At the r2SCAN+rVV10 level, monoclinic silver gold iodide (AgAu2I3) (space group C2/m, monoclinic) shows a bulk elastic modulus of 17 GPa. According to r²SCAN, tetragonal gadolinium lead germanide (Gd2PbGe2) (space group P4/mbm, tetragonal) has a bulk elastic modulus of 70 GPa.